Simulation summary

α-quartz SiO<sub>2</sub>, C<sub>O</sub>-P<sub>Si</sub> complex, ground-state configuration in each charge state / HSE06 (remark: the supercell may bias an open shell's anisotropy; not checked against measurements) / biaxial strain coefficient of the formation energy ((001) plane, tensile strain positive) in charge state +1, Fermi energy at the valence-band maximum 7 meV/% / strain derivative of the defect formation energy for uniaxial stress along [100] (tensile strain positive), charge state +1, E<sub>F</sub> at the VBM, minimum over defect orientations -16 meV/% / max. dE_f/dε over orientations (uniaxial stress ∥ [100], tensile ε > 0, q = +1, E<sub>F</sub> = E<sub>VBM</sub>) 23 meV/%
gas-phase electron-impact dissociative ionization ZrCl<sub>3</sub>(NiPr<sub>2</sub>) + e⁻ → Cl⁺ + ZrCl<sub>2</sub>(NiPr<sub>2</sub>) + 2e⁻ / r2SCAN-D4//ωB97X-D3(BJ) (remark: not checked against measurements) / 0 K thermochemical threshold energy 18.14 eV
gaseous Mo(CH3O)I3 / ωB97M-V//ωB97X-D3(BJ) / lowest-energy spin multiplicity 3
H-terminated Si(100)-(2×1) with one H per dimer atom, reaction Si-H* + MnCp2 → Si-Mn(C5H5)* + CpH (ligand exchange on a hydrogen-ended surface), 1.18 nm² supercell / RPBE//r2SCAN+rVV10 (remark: not checked against measurements) / pre-reaction adsorption energy, negative when bound -0.37 eV / energy of the separated products relative to the separated reactants 0.14 eV
cubic Sc2O3 (Ia-3), Zr on Sc's site next to interstitial H, charge 0, on the Sc site with 6 O at 2.08 to 2.16 Å / r2SCAN / q<sub>Bader</sub>(O) averaged over 2 atoms 1.9 Å from the defect center -1.35 e / Bader effective charge of an individual O atom at a distance of 2.0 Å from the defect center -1.37 e / Bader effective charge of an individual O atom at a distance of 2.6 Å from the defect center -1.39 e / q<sub>Bader</sub>(Sc) averaged over 2 atoms 2.7 Å from the defect center 2.06 e / Bader effective charge of an individual Sc atom at a distance of 2.9 Å from the defect center 2.08 e / Bader effective charge of an individual O atom at a distance of 2.9 Å from the defect center -1.38 e
aqueous-phase silicon–nitrogen bond scission by two HF in silicon nitride modeled as the Si(OH)3-NHSi(OH)3 cluster, explicit solvation by 3 extra waters, 1 molar etchant in preassociated form, associative channel / ωB97M-V/SMD//B3LYP-D4 (remark: this method missed its lab check; ωB97M-V's Si-N barriers are far below those from measured etch rates) / free energy of activation ΔG<sub>act</sub> (25 °C, max. rise from reactants or any prior minimum) 35.8 kJ mol⁻¹ / log10 of the Eyring rate constant per bond (s⁻¹) at 25 °C and 1 M preassociated etchant 6.5
atomic S on the W(100) surface, 1.2 S atoms/nm², most stable site / rev-vdW-DF2 / S vibrational frequency (lowest of three modes, frozen lattice) 200 cm-1 / S vibrational frequency (second highest of three modes, frozen lattice) 205 cm-1 / ν<sub>max</sub>(S) (highest of 3 modes, fixed host) 250 cm-1
amorphous GaZnO_x (Ga/Zn = 2/1), Ga atom (bonded to 4 O; 3.25 Å from the defect) at an O vacancy with two H 3.4 and 5.8 Å away (charge +2; as one H on metal and a hydroxyl; the missing O was bonded to 2 Ga and 1 Zn; the metals nearest to the vacant site are Ga at 1.7 Å, Ga at 2.0 Å, Zn at 2.2 Å, Ga at 3.3 Å and Zn at 3.4 Å) / HSE06 on r2SCAN geometries (remark: such values missed their lab check; a learned potential made the glass; includes a lasting rearrangement of the glass) / ⁷¹Ga NMR quadrupolar coupling parameter C_Q 4.8 MHz
Si4O5N2 on Si(001), Si atom (bonded to 3 O at 1.59 to 1.73 Å and 1 N at 1.68 Å; 1.8 Å from the defect's centre; 1.4 Å into the amorphous Si4O5N2 from the interface) at an N vacancy (charge +1; 1.9 Å into the amorphous Si4O5N2 from the interface) in a stack / r2SCAN ΔSCF on HSE06 geometries (remark: atoms' shifts narrowly missed their lab check; one small model of the interface; atoms move off their sites; the frozen core made Si's shifts 12% too large in test molecules; includes this model's interface dipole) / Si 2p XPS chemical shift from the mean binding energy inside the defect-free silicon 4.32 eV
amorphous In-Ga-Zn oxide (In:Ga:Zn = 1:4:1), O atom (bonded to 3 Ga and 1 Zn; 3.91 Å from the defect) at an O vacancy (charge +2; the missing O was bonded to 1 In and 3 Ga; nearest metals Ga at 2.1 Å, Ga at 2.2 Å, Ga at 2.3 Å, In at 2.5 Å and Ga at 3.1 Å) / r2SCAN (remark: not checked against measurements; a learned potential made the glass; includes a lasting rearrangement of the glass; without the cell's charged background, about 0.2 eV higher per unit of positive charge; with the core hole its sign may differ) / O 1s BE shift (initial state only) vs. mean O BE of the defect-free film 0.84 eV / defect-induced initial-state shift in the O 1s binding energy of the same atom 0.44 eV
amorphous GaZnO_x (Ga/Zn = 1/2), O atom (bonded to 1 Ga and 2 Zn; 3.47 Å from the defect) at an O vacancy (charge +2; the missing O was bonded to 1 Ga and 3 Zn; nearest metals Zn at 2.5 Å, Zn at 2.7 Å, Zn at 2.8 Å, Zn at 2.9 Å and Ga at 3.0 Å) / r2SCAN (remark: not checked against measurements; a learned potential made the glass; includes a lasting rearrangement of the glass; without the cell's charged background, about 0.2 eV higher per unit of positive charge; with the core hole its sign may differ) / O 1s BE shift (initial state only) vs. mean O BE of the defect-free film -0.26 eV / defect-induced initial-state shift in the O 1s binding energy of the same atom 0.03 eV
SiCl<sub>4</sub> adsorbed on the Ni/Si-terminated (111) surface of NiSi precovered with Ni at 7.8 nm⁻², supercell area of 1.16 nm² / RPBE//rev-vdW-DF2 (remark: the same calculation in rev-vdW-DF2 missed its lab check on clean surfaces; it binds differently on the clean surface) / E<sub>ads</sub> − E<sub>ads</sub>(clean surface), positive if weaker -0.10 eV